First-principles data

With HSE06 with spin–orbit coupling, we obtain for holes in AgSb(PO4)2 (P-3) a Seebeck coefficient at 900 K (doping 1e+18 per cm³) of 838 μV/K, a Seebeck coefficient at 900 K (doping 1e+19 per cm³) of 640 μV/K, a Seebeck coefficient at 900 K (doping 1e+20 per cm³) of 442 μV/K and a Seebeck coefficient at 900 K (doping 1e+21 per cm³) of 248 μV/K. With r²SCAN, we obtain for RbGaPH (P3m1) (T = 300 K) a lattice thermal conductivity (a) of 3.2 W/(m K), a lattice thermal conductivity (b) of 3.2 W/(m K) and a lattice thermal conductivity (c) of 2.1 W/(m K). With r2SCAN+U, we obtain for NiFe₂(PO₄)₂ (P2₁/c) an isochoric specific heat at 298 K of 0.609 J/(g K). Calculations on Fr₃Fe₂Cl₉ (P6₃/mmc) (T = 300 K) with r2SCAN+U+rVV10 yield a frequency below which heat is carried in 100 nm grains (50%) of 20 cm-1 and a frequency below which heat is carried in 100 nm grains (90%) of 50 cm-1. With r2SCAN+U, we obtain for Zn2Ni3O8 (P63mc) (at 300 K) a lattice thermal conductivity of 14 W/(m K), an isotopically pure lattice thermal conductivity of 15 W/(m K), a lattice thermal conductivity in 100 nm grains of 7.8 W/(m K), a lattice thermal diffusivity of 4.7 mm²/s, an isochoric heat capacity of 3.02 MJ/(m³ K) and a heat capacity weighted anharmonic linewidth percent of frequency of 0.84. Calculations on CaSnO₂S (P4mm) (T = 300 K) with r²SCAN yield a lattice thermal conductivity of 14 W/(m K), an isotopically pure lattice thermal conductivity of 14 W/(m K), a lattice thermal conductivity in 100 nm grains of 8.3 W/(m K), a lattice thermal diffusivity of 6.8 mm²/s, an isochoric heat capacity of 2.00 MJ/(m³ K) and a heat capacity weighted anharmonic linewidth percent of frequency of 1.4. Calculations on BaInAsO (Pmc2₁) with r2SCAN with spin–orbit coupling (remark: The undoped crystal's own electrons and holes change the coefficient by 10 μV/K or more up to 10¹⁸ per cm³ at 600 K and up to 10¹⁹ at 900 K, and the second set's often at heavier doping and lower temperature too. Those values hang on the gap, and on giving electrons and holes the same relaxation time. r2SCAN usually makes a gap too narrow. HSE06 gives these bands a gap of 1.08 eV) yield a undoped conductivity over relaxation time (a, 600 K) of 0.014 ×10¹⁸ per Ω m s, a undoped conductivity over relaxation time (a, 900 K) of 0.22 ×10¹⁸ per Ω m s, a undoped conductivity over relaxation time (b, 600 K) of 0.0040 ×10¹⁸ per Ω m s, a undoped conductivity over relaxation time (b, 900 K) of 0.057 ×10¹⁸ per Ω m s, a undoped conductivity over relaxation time (c, 600 K) of 0.0099 ×10¹⁸ per Ω m s and a undoped conductivity over relaxation time (c, 900 K) of 0.15 ×10¹⁸ per Ω m s. With r2SCAN+rVV10, we obtain for YCuTe₂ (P3m1) a highest phonon frequency of 207 cm-1, a highest longitudinal phonon frequency at gamma of 205 cm-1, a mean phonon frequency of 118 cm-1, a Debye temperature of the mean phonon frequency of 226 K, a widest phonon gap of 0 cm-1 and a zero point energy of 21.9 meV/atom. With r2SCAN+rVV10, we obtain for r-BS (R-3m) a highest phonon frequency of 1046 cm-1, a mean phonon frequency of 503 cm-1, a Debye temperature of the mean phonon frequency of 965 K, a widest phonon gap of 219 cm-1, a zero point energy of 93.5 meV/atom and an isochoric specific heat at 298 K of 0.732 J/(g K). With r²SCAN, we obtain for KTe₃O₆F (R3̄) a strongest infrared line of 352 cm-1, a strongest infrared line's intensity of 2837 km/mol, a total infrared intensity of 9427 km/mol and a highest polar longitudinal frequency of 752 cm-1. Calculations on Cu₂NiSiS₄ (Fmm2) (T = 600 K) with r²SCAN yield a median free path (heat carriers) of 58 nm, a median speed (heat carriers) of 2.9 km/s and a median lifetime (heat carriers) of 17 ps. With r²SCAN, we obtain for BaAl₂O₄ (P2₁2₁2₁) a strongest Raman line of 414 cm-1, a strongest Raman line percent of area of 26, a strongest Raman line efficiency of 22 ×10⁻⁹ per cm per sr, a total Raman efficiency of 83 ×10⁻⁹ per cm per sr and a mean electronic permittivity of 2.86.